Calculated properties

When a complex of Si-site vanadium and Si-site Ga in 4H-carborundum (space group P63mc) (in its lowest form at each charge) is calculated with HSE06 (remark: the pair may not be bound; not checked against measurements), the double acceptor level (2−/−) above E_v is 2.60 eV, the linear pressure coefficient of ε(-1/-2) − E_VBM is 17 meV/GPa and the pressure coefficient of E_C − ε(-1/-2) is -15 meV/GPa.
We ran G0W0@r2SCAN + r2SCAN relaxation energies on Si-site Na in tetragonal HfSiO4 (hafnium(IV) silicate) (space group I41/amd) (remark: an unsure finite-size correction; the host's gap may be too narrow; the carriers probably lie mostly on the host's atoms; not converged with the cell's size; not checked against measurements) and found that its triple acceptor level (3−/2−) above E_v is 2.65 eV.
We ran r2SCAN on the N interstitial in ordered Hf0.5Zr0.5O2 (space group Pc) (net spin 1 μB at charge -2 and 0 μB at charge -3) (remark: one charge is never the lowest (negative U); the same atoms are lower as another defect; this method missed its lab check) and found that its triple acceptor level (3−/2−) above E_v is 2.06 eV and its triple acceptor level (3−/2−) below E_c is 2.40 eV.
We ran DD-r2SCAN on a complex of the H interstitial and Hf-site Ba in monoclinic hafnium dioxide (space group P21/c) (net spin 1 μB at charge -2 and 0 μB at charge -3) (remark: one charge is never the lowest (negative U)) and found that its triple acceptor level (3−/2−) above E_v is 2.96 eV and its triple acceptor level (3−/2−) below E_c is 3.62 eV.
We ran DD-RSH-CAM on Cd-site Ru in cubic ordered Mg0.75Cd0.25Te (space group P-43m) (an ordered alloy) (remark: spin-orbit coupling matters here, and is left out; less sure for a partly filled d or f shell) and found that its donor level (0/+) above E_v is 0.60 eV, its donor level (0/+) below E_c is 2.76 eV, its acceptor level (−/0) above E_v is 2.11 eV and its acceptor level (−/0) below E_c is 1.24 eV.
We ran DD-RSH-CAM on Sn-site Gd in rutile tin(IV) oxide (remark: the carriers may be the host's own; a charge may not be stable; the host's gap may be too wide; this method missed its lab check; 4f levels left out) and found that its donor level (0/+) above E_v is 1.50 eV and its donor level (0/+) below E_c is 2.64 eV.
We ran DD-r2SCAN on Te on Si's site next to a vacancy of Si in diamond cubic Si (space group Fd-3m) (in its lowest form at each charge) (remark: the spin is unsure) and found that its donor level (0/+) above E_v is 0.46 eV, its linear pressure coefficient of ε(+1/0) − E_VBM is 3 meV/GPa and its pressure coefficient of E_C − ε(+1/0) is -20 meV/GPa.
When Pb-site Ce in tetragonal lead titanium oxide (space group P4mm) is calculated with r2SCAN with HSE06 band edges (remark: less sure for a partly filled d or f shell; the host's gap is unsure; not checked against measurements), the double donor level (+/2+) above E_v is 1.27 eV and the double donor level (+/2+) below E_c is 1.79 eV.
We ran DD-RSH-CAM on Al-site Li in Y3Al5O12 garnet (on the 24d site with 4 O neighbours at a mean 1.77 Å) (remark: the host's gap may be too wide) and found that its transition level (−/+) above E_v is 2.82 eV, its transition level (−/+) below E_c is 5.26 eV, its double acceptor level (2−/−) above E_v is 3.01 eV and its double acceptor level (2−/−) below E_c is 5.07 eV.
When a complex of Ga-site Ge and Ga-site Fe in monoclinic gallia (in its lowest form at each charge) is calculated with DD-r2SCAN (remark: its two charges lie on unlike sites or axes; not checked against measurements), the donor level (0/+) above E_v is 4.18 eV, the linear pressure coefficient of ε(+1/0) − E_VBM is 18 meV/GPa and the pressure coefficient of E_C − ε(+1/0) is 27 meV/GPa.
We ran DD-r2SCAN on Ga-site Ag in CuAu-I ordered In0.5Ga0.5As (net spin 0 μB at charge 0 and 1 μB at charge -1) (remark: the spin is unsure) and found that its acceptor level (−/0) above E_v is 0.17 eV and its acceptor level (−/0) below E_c is 0.48 eV.
We ran r2SCAN on interstitial Mo in zinc-blende GaAs (space group F-43m) (in its lowest form at each charge) and found that its donor level (0/+) above E_v is 0.62 eV, its linear pressure coefficient of ε(+1/0) − E_VBM is -14 meV/GPa and its pressure coefficient of E_C − ε(+1/0) is 125 meV/GPa.
When Mn_i in amorphous HfO2 (mean over cells' lowest sites) is calculated with HSE06 on r2SCAN geometries (remark: not checked against measurements; a learned potential made the glass), the transition level (3+/4+) above E_v is 0.84 eV and the triple donor level (2+/3+) above E_v is 1.96 eV.
We ran r2SCAN on a complex of La-site Zr and O-site F in hexagonal lanthanum(III) oxide (in its lowest form at each charge) (remark: not checked against measurements) and found that its donor level (0/+) above E_v is 3.91 eV, its linear pressure coefficient of ε(+1/0) − E_VBM is 5 meV/GPa and its pressure coefficient of E_C − ε(+1/0) is -3 meV/GPa.
When Al-site K in wurtzite aluminium nitride (space group P63mc) is calculated with DD-RSH-CAM, the double donor level (+/2+) above E_v is 1.22 eV, the double donor level (+/2+) below E_c is 5.18 eV, the donor level (0/+) above E_v is 1.86 eV, the donor level (0/+) below E_c is 4.53 eV, the acceptor level (−/0) above E_v is 2.41 eV and the acceptor level (−/0) below E_c is 3.99 eV.
When a complex of Y-site Ge and Y-site Ca in bixbyite yttrium(III) oxide (in its lowest form at each charge) is calculated with HSE06 (remark: not checked against measurements), the double donor level (+/2+) above E_v is 0.53 eV, the linear pressure coefficient of ε(+2/+1) − E_VBM is -22 meV/GPa and the pressure coefficient of E_C − ε(+2/+1) is 51 meV/GPa.